DFT results

r2SCAN, with independent particles predicts that Sc3SiC [Pm-3m] has a 365 nm k value of the film of 2.59 and a n_film(365 nm) of 3.36.
r2SCAN, with independent particles predicts that Dy [P6_3/mmc] has a 365 nm k value of the film of 2.83 and a n_film(365 nm) of 1.74.
r2SCAN+U with the gap of HSE06, with independent particles gives CaLaFeMoO6 [Pc] a 365 nm k value of the film of 0.21 and a n_film(365 nm) of 2.45.
r2SCAN, with independent particles predicts that BiSc2O2 [I4/mmm] has a 365 nm k value of the film of 1.63 and a n_film(365 nm) of 2.92.
r2SCAN+U with the gap of HSE06, with independent particles gives W5Li7O16 [P1] a 365 nm k value of the film of 0.28 and a n_film(365 nm) of 2.50.
r2SCAN, with independent particles gives CoFe3Sc2 [R-3m] a 365 nm k value of the film of 2.95 and a n_film(365 nm) of 2.27.
r2SCAN, with independent particles predicts that V3Al2B2 [Cmmm] has a 365 nm k value of the film of 2.19 and a n_film(365 nm) of 2.92.
r2SCAN with the gap of HSE06, with independent particles gives ZrCaN2 [R-3m] a 365 nm k value of the film of 0.88 and a n_film(365 nm) of 2.96.